Q: What does DFT-r2SCAN give for Ga$_2$Si$_2$Zr$_5$ (Cmce) (remark: elastically unstable)?
A: The calculated density is 6.22 g cm⁻³.

Task: estimate the r²SCAN+rVV10 result for KSe$_4$SrV (P2$_1$/m).
Answer: energy above the convex hull 0.0 meV/atom, atomization energy per atom 4.07 eV/atom and calculated density 4.03 g cm⁻³